Simulation summary

an adsorbed W5 cluster on the basal plane of monolayer 1T-HfS₂ (without surface reaction) was studied in r²SCAN+rVV10 (remark: this method missed its lab check; rests on an intact structure that is metastable against reacting with the surface; the flat form isn't level), where its energy of the heaped or upright form less the flat-lying form equals -1.86 eV.
Within ωB97M-V without VV10//ωB97X-D3(BJ), gaseous RuFCl2 (name: dichlorofluororuthenium) (remark: not checked against measurements) is found to have an orientationally averaged static electronic polarizability of 10.3 Å^3.